First-principles data

| Compound | System | Theory | Remark | Result |
|---|---|---|---|---|
| amorphous InGaO_x (In/Ga = 2/1) | O atom (neighbours Ga at 1.88 Å (which has 5 O), In at 2.05 Å (6 O), In at 2.18 Å (6 O); 2.75 Å from the defect) at interstitial H (charge -1; as H on metal; nearest metals Ga at 1.5 Å, Ga at 2.6 Å, Ga at 2.9 Å, In at 2.9 Å and In at 3.3 Å) | HSE06 on r2SCAN geometries | such values missed their lab check; a learned potential made the glass; usually not the lowest form at this charge; includes a lasting rearrangement of the glass | C_Q(¹⁷O) 3.97 MHz; electric field gradient asymmetry parameter 0.56 |
| migration of the C atom deeper into Pd at its (100) surface | 1.6 carbon atoms nm⁻², surface to subsurface (depth ≤ 2.15 Å), most stable site in each region | RPBE on rescaled rev-vdW-DF2 geometries | - | ZPE-uncorrected overall barrier 1.30 eV |
| amorphous Ta2O5 with 4.7 OH per nm² | reaction O-H* + TiCl4 → O-TiCl3* + HCl (first ligand exchange), 1.27 nm² cell | r2SCAN+rVV10 | one patch of a glass that a learned potential made | r(Ti-O), bond formed, in the product geometry 1.71 angstrom |
| amorphous SiO2 with 4.1 OH/nm² | reaction [C2H3O2]* + Ta(NMe2)5 → NMe2* + [C2H3O2]Ta(NMe2)4 (Ta(NMe2)5 = pentakis(dimethylamido)tantalum) at a full inhibitor layer of acetic acid (bound by AcOH + OH* → C2H3O2* + H2O; 3.4 per nm²), simulation cell cross-section 1.45 nm² | HSE06-D3(BJ)//r2SCAN+rVV10 | not checked against measurements; from a constrained structure, not a true saddle; one patch of a glass that a learned potential made; the slab has a lower form | E_TS relative to the separated reactants 1.59 eV; E_a from the adsorbed state 2.29 eV |
| gaseous GaH(OH) | name: hydrido(hydroxo)gallium | ωB97X-D3(BJ) | - | Ga–H distance (center to ligand) 1.594 angstrom; distance between the gallium and oxygen atoms 1.799 angstrom; H–Ga–O valence angle 114 ° |
| amorphous InGaZnO4 of low density (5.24 g/cm³) | O atom (bonded to 2 In and 1 Ga; 3.66 Å from the defect) at an O vacancy holding two H (charge +2; as one H on metal and a hydroxyl; the missing O was bonded to 2 Ga and 1 Zn; nearest metals Ga at 1.9 Å, Ga at 1.9 Å, Zn at 2.6 Å, In at 3.6 Å and Ga at 3.8 Å) | DFT (r2SCAN) | such values missed their lab check; a learned potential made the glass | C_Q(¹⁷O) 5.50 MHz; electric field gradient asymmetry parameter 0.52 |
| gas-phase electron-impact dissociative ionization MoF(NH2) + e⁻ → NH2⁺ + MoF + 2e⁻ | - | PBE0-D3(BJ)//ωB97X-D3(BJ) | not checked against measurements | thermochemical onset at 0 K 14.52 eV |
| reaction dmbd* → CH3C(CH)C(CH2)CH3* + H* on Ru(10-11) | dmbd: 2,3-dimethylbutadiene | optB88-vdW//rev-vdW-DF2 | not checked against measurements | ΔE_r (each adsorbed species calculated separately) -0.27 eV |